DFT results

compound; case; method; remark; result
Si(100)-(2×1) surface with every surface dimer terminated by one Cl per atom; "etch step (*Ge)2(*SiCl)SiCl + Cl(g) → (*Ge)2SiCl2 + *SiCl• (Cl• breaking the Si-Si dimer bond; Ge in place of two of the site's Si neighbours), lateral cell area of 1.18 nm²"; RPBE//r2SCAN+rVV10; "not checked against measurements; other bonds change too; without the halogen atom's spin-orbit coupling"; reaction energy (from the separated reactants to the product) -0.74 eV
dissociation of BH2N(C(CH3)(NCH3))(CH3)* into BHN(C(CH3)(NCH3))(CH3)* and H* on Ru(10-15); -; optB88-vdW//rev-vdW-DF2; "not checked against measurements; a bond is so stretched that an adsorbate may be little more than its pieces"; reaction energy (each species adsorbed separately) -0.29 eV